Simulation summary

With DFT (r2SCAN), we obtain for an O atom (bonded to 3 In and 1 Ga; 3.44 Å from the defect) at an O vacancy holding one H (charge +1; as H on metal; the missing O was bonded to 1 In, 1 Ga and 1 Zn; nearest metals Zn at 2.0 Å, Ga at 2.0 Å, In at 2.5 Å, Ga at 2.7 Å and Ga at 3.1 Å) in InGaZnO4 (amorphous) (remark: not checked against measurements; a learned potential made the glass; without the cell's charged background, about 0.2 eV higher per unit of positive charge; with the core hole its sign may differ) an O 1s BE shift (initial state only) vs. mean O BE of the defect-free film of 0.28 eV and an initial-state O 1s core-level binding energy shift relative to the same atom in the defect-free structure of 0.08 eV.